MgCaSr14 [No. 123], neutral Sr vacancy (V_Sr) (site 2 of 5), 32-atom cell, μ_i = μ_i(pure element) by PBEsol -> defect formation enthalpy ΔH_f 1.01 eV